Simulation summary

compound  case  method  result
(101) surface of α-cristobalite SiO2 with 4.9 Q³ silanols/nm²  band of the O-H stretch of OH bonded to Si (2 modes per cell) at the reacting site before the step O-H* + SiH3(NiPr2) → O-SiH3* + HNiPr2, lateral cell size 1.6 nm²  rev-vdW-DF2  ⟨d⟩ of the stretching bonds 0.976 angstrom
otherwise H-covered Si(110)  band of the Si-H stretch of SiH bonded to Ge and two Si (one mode per cell) at the reacting site before the step SiH2Cl* → SiH* + HCl(g) (at two bonded surface atoms (Ge-SiH2Cl and Ge-H)), 1.3 nm² cell  r²SCAN+rVV10  ⟨d⟩ of the stretching bonds 1.491 angstrom; Cartesian force constant of the bonded pair projected onto the bond axis 16.1 eV/Å²